{"formula": "OH-terminated m-HfO₂(1̄11) (terminal OH: 2.3 nm⁻², bridging OH: 2.3 nm⁻²)", "case": "surface Hf atom (bonded to 6 O, and to N of the adsorbate; 1.8 Å below the adsorbate-free surface's top heavy atom; one of 2 alike) beside the adsorbed product of the step O-H* + Sn(NMe2)4 → O-Sn(NMe2)3* + HNMe2, 0.76 nm⁻² coverage", "xc": "HSE06 ΔSCF on r2SCAN+rVV10 geometries", "remark": "its lab check passed, but had no case like this; its calibration, in a metal, may not carry over; the product may have lower forms; less sure, as electrons probably drifted into a level that the hole pulls down; less sure for a transition metal in a compound", "Hf 4f7/2 binding energy (referenced to the vacuum level of the adsorbate-free surface, calibrated to one measured line) [eV]": 21.41}